Simulation summary

Q: What does TPSS give for KCdWNbO6 [F-43m]?
A: The density of states N(E) averaged over approximately EF ± 0.2 eV is 0.289 states/eV per atom.

Task: estimate the WC result for rock-salt SrSe [Fm-3m].
Answer: calculated smallest valence-to-conduction band gap at the same k-point 2.969 eV
Experiment gives it a smallest direct gap of 4.47 eV (NaCl type, single crystal, 2 K, direct gap at X point).